First-principles data

monoclinic Tm2Co3Si5 (space group #15) was studied in DFT (r2SCAN), where its cell volume per atom equals 14.2 Å³/atom.
Within DFT (r2SCAN), monoclinic BaGaB4O8(OH)·H2O (space group #15) is found to have a formation energy per atom of -2.31 eV/atom.
Within DFT (r2SCAN), monoclinic ordered PdSn0.25Si0.75 (space group #6) is found to have an electronic density of states at the Fermi level N(E_F) of 0.26 per eV per atom.
Within r²SCAN shifted to the HSE06 gap, tetragonal ordered PrOBr0.5Cl0.5 (space group #99) (remark: 4f levels left out) is found to have an E_onset (direct absorption, α = 1/μm) of 6.44 eV, a calculated absorption edge offset above E_g of 0.63 eV, an E_onset (direct absorption, α = 10/μm) of 6.59 eV, an absorption coefficient at 589 nm from direct transitions of 0.00 per μm and an ideal solar cell efficiency for a 0.5 μm thick absorber with direct absorption only of 0.0 %.
Ni5Ga3 (space group Cmmm) was studied in DFT (r2SCAN), where its elastic stiffness C11 equals 235 GPa, its elastic stiffness C12 equals 159 GPa, its elastic stiffness C13 equals 169 GPa, its elastic stiffness C22 equals 269 GPa, its elastic stiffness C23 equals 128 GPa and its elastic stiffness C33 equals 276 GPa.
tetragonal Pd5AlP (space group #123) was studied in DFT (r2SCAN), where its unscreened free-carrier plasma energy ħω_p equals 3.32 eV, its lowest bare plasma energy over all polarisations equals 3.10 eV, its energy of the lowest plasmon mode equals 17.39 eV, its plasmonic quality factor −ε_1/ε_2 at 633 nm equals 0.11, its solar energy absorption of an opaque layer equals 38 % and its VLT (10 nm film) equals 16 %.
Within DFT (r2SCAN), trigonal BaHf(AsO4)2 (space group #147) is found to have a conduction-band effective mass of 0.50 mₑ.
Within DFT (r2SCAN), Pd4Cu4Zn (space group I4/mmm) is found to have an imaginary dielectric function ε_2 (interband only) at 0.5 eV of 33, an imaginary dielectric function ε_2 (interband only) at 0.75 eV of 23, an imaginary dielectric function ε_2 (interband only) at 1 eV of 25, an imaginary dielectric function ε_2 (interband only) at 1.25 eV of 23, an imaginary dielectric function ε_2 (interband only) at 1.5 eV of 21 and an imaginary dielectric function ε_2 (interband only) at 2 eV of 16.
Antimony-121 Mössbauer spectra of hexagonal Ba5Ga5Sb (space group #187) was studied in DFT (r2SCAN), where its isomer shift (IS) at the Sb site relative to InSb equals 0.91 mm/s, its nuclear quadrupole coupling constant of antimony equals 0.66 mm/s, its EFG V_zz (Sb) equals -1.50 ×10²¹ V/m² and its EFG asymmetry (Sb) equals 0.00.
Within r²SCAN+rVV10, GeSiSe3 (space group P-31m) is found to have a 4s-projected local density of states at the Fermi level per eV per germanium atom of 0.50, a 4p-projected local density of states at the Fermi level per eV per germanium atom of 0.054, a 3p-projected local density of states at the Fermi level per eV per silicon atom of 0.061 and a 4p-projected local density of states at the Fermi level per eV per selenium atom of 0.52.
Within r²SCAN+rVV10, orthorhombic SnS (space group #70) is found to have an average Sn Bader charge of 1.05 e and an average S Bader charge of -1.05 e.
Within DFT (r2SCAN), hexagonal Mg3ReH7 (space group #194) is found to have an energy separation ΔE to the next valence band of 0.00 eV.
trigonal Rb3NpTi2O8 (space group #164) was studied in DFT (r2SCAN), where its first-neighbor distance r(Ti–O) equals 1.69 Å, its first-neighbor distance r(Np–O) equals 2.14 Å and its first-neighbor distance r(Rb–O) equals 2.67 Å.
Within r²SCAN shifted to the HSE06 gap, tetragonal AgCu2PSe4 (space group #121) is found to have a zero-frequency electronic refractive index of 3.12, an optical dielectric constant of 9.74, a refractive index n (λ = 589 nm) of 4.12, a birefringence Δn at long wavelengths of 0.064, a birefringence Δn at 589 nm of 0.128 and an E_onset (direct absorption, α = 1/μm) of 1.33 eV.
tetragonal Fr2PdF5 (space group #123) was studied in DFT (r2SCAN), where its cell volume per atom equals 23.4 Å³/atom.
orthorhombic YMgScS4 (space group #74) was studied in DFT (r2SCAN), where its formation energy per atom equals -2.12 eV/atom.